DFT results

| crystal | space group | system | method | remark | surface energy σ [J m⁻²] |
|---|---|---|---|---|---|
| As2Ga2Sr(210) surface | P2/m | - | r2SCAN+rVV10 | - | 0.6 |
| Nd3Si6N11 | P4bm | (111) surface | r2SCAN | - | 1.9 |
| Pd17In4Se4 | I4/m | (210) surface | r2SCAN | - | 1.0 |
| C3Hf4N(01-18) surface | R-3m | - | r2SCAN | - | 1.8 |
| CaGaSm(11-23) surface | P63/mmc | - | r2SCAN | - | 1.0 |
| Mg2O8Ti3(11-20) surface | P63mc | - | r2SCAN | - | 1.4 |
| Cu17Sn2(0001) surface | R-3m | - | r2SCAN | - | 1.2 |
| Fe11Rh5 | P4/mmm | (110) surface | r2SCAN | - | 2.4 |
| Ba4MgO16Sn11(100) surface | Pm | - | r2SCAN | - | 0.4 |
| Co3Ga2Ge2 | R-3m | (01-12) surface, no spin | r2SCAN+rVV10 | - | 1.6 |
| cubic perovskite cesium calcium fluoride(210) surface | - | - | r2SCAN | - | 0.6 |
| GeO2Sc2(103) surface | I4/mmm | - | r2SCAN | perhaps lowered by a distortion | 0.6 |
| CaMgP2Pt2(121) surface | Pmc21 | - | r2SCAN | - | 1.1 |
| Mg2SnSiN4 | I-42m | (112) surface | r2SCAN | may be polar | 2.6 |
| LaGaBiSb | C2221 | (131) surface | r2SCAN+rVV10 | - | 0.8 |
| C4Nb4Ti(310) surface | I4/m | - | PBEsol | - | 2.2 |
| WMo | Fd-3m | (211) surface | r2SCAN | - | 3.4 |
| Ge2LaNi(131) surface | Cmcm | non-spin-polarized | r2SCAN | - | 1.1 |
| Cd2P4SiSn(110) surface | I-4 | - | r2SCAN+rVV10 | - | 0.9 |
| Ag2BaGe2(101) surface | I4/mmm | - | r2SCAN | - | 0.8 |
| Ti2W(20-21) surface | P-3m1 | - | r2SCAN | - | 2.4 |
| PdYZn(210) surface | Pnma | - | r2SCAN+rVV10 | - | 1.4 |
| B2La3N3Rh2(110) surface | I4/mmm | - | r2SCAN | - | 1.2 |
| CuHf2Si4(170) surface | Cmcm | - | r2SCAN | - | 1.8 |